[r2SCAN meta-GGA] InHf2TaO8 in I-42m, (105) slab: surface energy per unit area = 1.4 J/m^2
[r2SCAN meta-GGA] Fe2Pd3CuAl6 in P4/mmm, (001) surface: surface energy per unit area = 1.9 J/m^2